Within TASK, the F-decorated V_O near the interface between the (001) face of monoclinic HfO2 and amorphous SiO2 (located in the monoclinic-phase HfO2, 0.5 Å off interface #2) (remark: one site in one model; a metastable level in HSE06; the same calculation in HSE06 missed its lab check) is found to have an E_t − E_V (+1/0, m-HfO2) of 3.72 eV.